{"formula": "NiCu2Al3", "sg": "P4/mmm", "case": "(101) surface, 11.2 Å film", "xc": "HSE", "WF [eV]": 4.2}
{"formula": "titanium zirconium cobalt silicide (TiZrCoSi2)", "sg": "F222, no. 22", "xc": "r²SCAN", "calculated density [g/cm^3]": 5.492, "average nearest-neighbor distance ⟨dNN⟩ [Å]": 2.480, "average distance from Ti to its 8 nearest neighbors [Å]": 2.555}
{"formula": "K2AgVCl6", "sg": "P-3m1", "xc": "GGA-PBEsol", "wavenumber of the lowest-lying optical phonon at the Brillouin zone centre (negative if imaginary) [cm^-1]": -33.06}
{"formula": "Ti6FeIn2", "sg": "P-62m", "case": "Hf substituting for Ti (13-fold site), 1 in 18", "xc": "r2SCAN+SOC", "density of states N(E) averaged over approximately EF ± 0.4 eV [states/eV per atom]": 1.084}
{"formula": "GaAl2B2N5", "sg": "Imm2", "xc": "r²SCAN", "average electron effective mass [m_0]": 0.42}
{"formula": "NbPd8", "case": "(100) film, about 8 Å thick ({110} on the underlying cubic axes), with Ni for the outermost Pd", "xc": "HSE", "remark": "doubtful", "WF [eV]": 4.3}
{"formula": "AlGa7Te3Se5", "sg": "P3m1, no. 156", "case": "point defect Cl_{Se} (site 4 of 5), 6.67% Cl doping", "xc": "r2SCAN+D3(BJ)", "remark": "doubtful", "cell spin magnetic moment [μB]": 0.276, "maximum site-projected spin moment [μB]": 0.024}
{"formula": "intermetallic Pt5NiCu4", "sg": "P4/mmm, no. 123", "case": "(110) slab, t_film = 3.8 Å", "xc": "HSE", "density of states N(E) averaged over approximately EF ± 0.2 eV [states/eV per atom]": 0.387, "spin polarization near EF [%]": -28.62, "maximum site-projected spin moment [μB]": 1.474}
{"formula": "Sn3Ge5Si4", "sg": "Pm, no. 6", "case": "point defect B_{Si} (next to 3 Ge and 1 Si), 12.5% B doping", "xc": "SG4", "density of states N(E) averaged over approximately EF ± 0.4 eV [states/eV per atom]": 0.132}
{"formula": "KNaHg2Br6", "sg": "R-3", "case": "(11-20) surface, 3.6 Å film", "xc": "HSE", "theoretical Eg (direct) [eV]": 4.120}
{"formula": "intermetallic W2Rh9Ga", "sg": "P4/mmm, no. 123", "case": "point defect In_{Ga}, on 1 of 4 sublattice sites", "xc": "GGA-PBEsol", "substitutional energy [eV]": 0.6}
{"formula": "Au4Sr2Ge3As", "sg": "C222, no. 21", "xc": "GGA-PBEsol", "density of states N(E) averaged over approximately EF ± 0.4 eV [states/eV per atom]": 0.374}
{"formula": "CaHOF", "sg": "Pmn2_1, no. 31", "xc": "HSE", "average volume per atom [Å3/atom]": 12}
{"formula": "calcium manganese tin oxide (CaMn2SnO6)", "sg": "R3, no. 146", "case": "point defect Co_{Mn} (site 2 of 2), on 1 of 8 sublattice sites", "xc": "HISS", "theoretical max. energy gap near EF [eV]": 2.656, "theoretical occupied-unoccupied gap [eV]": 2.656, "cell spin magnetic moment [μB]": 30, "maximum site-projected spin moment [μB]": 4.360}
{"formula": "Y3SbO7", "sg": "Cmcm", "case": "Ge substituting for Sb, 1 in 4", "xc": "r2SCAN+rVV10", "substitutional energy [eV]": 1.5}
{"formula": "MgAuIn", "sg": "F-43m", "case": "(110) surface, 4.5 Å film", "xc": "r²SCAN", "density of states N(E) averaged over approximately EF ± 0.2 eV [states/eV per atom]": 0.628}